Q: What does DFT-PBEsol give for the (11$\bar{2}$0) AlTlPAs surface (P3m1) (6.2-Å-thick slab)?
A: The surface energy is 0.6 J/m².